First-principles data

According to LDA, the CdK₂SiSe₄(100) surface (space group I-4, No. 82) (11.3 Å film) has an electron affinity of 3.79 eV. According to PBE, the AlInCu₂O₄(010) surface (space group C2/m, No. 12) (4.6 Å film) has an electron affinity of 4.25 eV.